DFT results

| formula | space group | method | average volume per atom [Å³ per atom] |
|---|---|---|---|
| tetragonal ordered Ga0.5Al0.5Sb | P-4m2 | DFT (LDA) | 28.0 |